Computed values

* AgF3 (R-3c): vdW-DF3-opt1 (remark: doubtful: it relaxed to a cell whose proportions differ from the given one's by over 8%) largest normal-mode wavenumber at the simulation cell's Brillouin-zone center 522.1 cm⁻¹
* MgHg3S3Te (Pmn21, #31): r2SCAN-L (remark: doubtful: it includes the strain energy of another functional's geometry) E_f -0.45 eV per atom
* 2H-tungsten(IV) selenide, [11-20]–[0001] shear strain: +1.8%: r2SCAN+D3(BJ) mean nearest-neighbour (NN) spacing 2.529 Å, minimum first-shell distance around W 2.529 Å, longest center-to-vertex distance in the W coordination polyhedron 2.531 Å
* intermetallic Ag5Cu (Pmmm, #47): MACE-MPA-0 (machine-learned potential) bulk modulus 87 GPa